Computed values

1. Zn6P3BrCl2 (No. 157): PET-OMat-S+D3(BJ) (machine-learned potential) (remark: doubtful: the cell and its end members may not have kept one structure) alloy formation enthalpy from the P3m1 parent compounds Zn2PBr and Zn2PCl -0.446 meV/atom